Computed values

| Formula | Space group | Case | Theory | Remark | Result |
|---|---|---|---|---|---|
| inverse Heusler Fe$_{2}$CoSi | F$\bar{4}$3m | - | HISS | doubtful: the run may have ended in a false, metastable or unconverged electronic or spin state | lowest zone-centre optic mode frequency (negative when imaginary) -380.9 cm^-1 |
| intermetallic YTi$_{2}$Mn$_{3}$ | P4/mmm | in the unit cell of YTi$_{2}$Ru$_{3}$ | PBEsol | doubtful | lowest zone-centre optic mode frequency (negative when imaginary) 77.93 cm^-1 |
| Li5CuO4 | C2/m | -1.5% biaxial strain in the (100) plane, other dimensions held | r²SCAN | - | lowest zone-centre optic mode frequency (negative when imaginary) 252.9 cm^-1 |
| La2GeMoO8 | I-4 | +2.4% biaxial strain in the (001) plane, other dimensions held | PBEsol | - | lowest zone-centre optic mode frequency (negative when imaginary) 82.25 cm^-1; direction-averaged optical dielectric constant 4.676; n$_{avg}$ (long-wavelength limit, mean over directions) 2.163; birefringence (n$_{e}$ − n$_{o}$) -0.054 |
| LaTeI | P4/nmm | - | PET-OMAD-S (machine-learned potential) | - | lowest zone-centre optic mode frequency (negative when imaginary) 31.21 cm^-1 |
| Cd$_{2}$Cu$_{4}$S$_{3}$Se$_{3}$ | P3m1 | - | PET-MAD-S 1.6 (machine-learned potential) | - | lowest zone-centre optic mode frequency (negative when imaginary) 23.05 cm^-1 |
| intermetallic Rh$_{2}$Ga$_{2}$Sn | P$\bar{3}$m1 | - | PBEsol | - | lowest zone-centre optic mode frequency (negative when imaginary) 95.67 cm^-1 |
| SrCaLa$_{4}$In$_{2}$N$_{2}$ | I4/mmm | ε_[110] = +3.6%, uniaxial | HSE06 | - | lowest zone-centre optic mode frequency (negative when imaginary) -145.7 cm^-1 |
| Pb$_{2}$ZnSSe$_{2}$ | Imm2 | - | PBEsol | - | lowest zone-centre optic mode frequency (negative when imaginary) 33.67 cm^-1 |
| BaAu2O2 | I41/amd | - | PBEsol | - | lowest zone-centre optic mode frequency (negative when imaginary) 26.19 cm^-1; direction-averaged optical dielectric constant 6.881; n$_{avg}$ (long-wavelength limit, mean over directions) 2.623 |
| SrO$_{2}$ (strontium peroxide) | Cmcm | - | LDA | - | lowest zone-centre optic mode frequency (negative when imaginary) 107.2 cm^-1 |
| HfWPtS6 | P3m1 | - | r2SCAN+rVV10 | - | lowest zone-centre optic mode frequency (negative when imaginary) 23.34 cm^-1 |